Task: estimate the HSE06 + spin-orbit coupling result for free holes in monoclinic ZrGe₂O₆ (space group C2/c, #15).
Answer: Seebeck coefficient at 900 K (doping 1e+18 per cm³) 837 μV/K, Seebeck coefficient at 900 K (doping 1e+19 per cm³) 638 μV/K, Seebeck coefficient at 900 K (doping 1e+20 per cm³) 440 μV/K and Seebeck coefficient at 900 K (doping 1e+21 per cm³) 246 μV/K